{"compound": "iron", "system": "(111)-oriented slab, about 12 Å thick, with V for the outermost Fe", "method": "GGA-PBEsol", "remark": "doubtful", "average nearest-neighbor distance [Å]": 2.355, "distance between the outermost atomic planes [Å]": 11.06, "nearest-neighbour distance from a substitution site to the rest of the slab [Å]": 2.256}
{"compound": "GaAl4P5", "space_group": "I-4", "system": "(100) surface, 17.3 Å film", "method": "GGA-PBEsol", "average nearest-neighbor distance [Å]": 2.335, "separation of the film's two opposite outermost atomic planes [Å]": 16.47, "shortest interatomic distance [Å]": 2.276}
{"compound": "1T-platinum ditelluride", "system": "(101̄0) slab, 7.0 Å film", "method": "GGA-PBE", "average nearest-neighbor distance [Å]": 2.669, "separation of the film's two opposite outermost atomic planes [Å]": 5.411, "shortest interatomic distance [Å]": 2.668}
{"compound": "Cd2SSe", "space_group": "P3m1", "system": "(11-20) surface, 8.4 Å film", "method": "GGA-PBEsol", "average nearest-neighbor distance [Å]": 2.510, "separation of the film's two opposite outermost atomic planes [Å]": 6.952, "shortest interatomic distance [Å]": 2.450}
{"compound": "rhombohedral Zr₂CO", "space_group": "R3̄m, rhombohedral", "system": "(101̄0) slab, 5.7 Å film", "method": "GGA-PBE", "average nearest-neighbor distance [Å]": 2.126, "separation of the film's two opposite outermost atomic planes [Å]": 4.524, "shortest interatomic distance [Å]": 2.073}
{"compound": "BaMg2", "system": "(10-10) film, about 11 Å thick, with Na for the outermost Mg", "method": "GGA-PBEsol", "average nearest-neighbor distance [Å]": 3.319, "distance between the outermost atomic planes [Å]": 10.03, "nearest-neighbour distance from a substitution site to the rest of the slab [Å]": 3.391}
{"compound": "rhombohedral GaInPSb", "space_group": "R3m, rhombohedral", "system": "(112̄0) slab, 8.6 Å film", "method": "GGA-PBE", "average nearest-neighbor distance [Å]": 2.533, "separation of the film's two opposite outermost atomic planes [Å]": 7.737, "shortest interatomic distance [Å]": 2.398}
{"compound": "hexagonal Ga₂CaGeTe", "space_group": "P6₃mc, hexagonal", "system": "(112̄0) slab, 8.5 Å film", "method": "GGA-PBE", "average nearest-neighbor distance [Å]": 2.689, "separation of the film's two opposite outermost atomic planes [Å]": 7.189, "shortest interatomic distance [Å]": 2.380}